Computed values

1. freestanding (110)-oriented rutile TiO2 (P42/mnm) film 8 cation layers thick, bare: r2SCAN+rVV10 (remark: not checked against measurements; these methods wrongly put other TiO2 phases below rutile) energy relative to the bulk rutile (P42/mnm) phase 132.3 meV per cation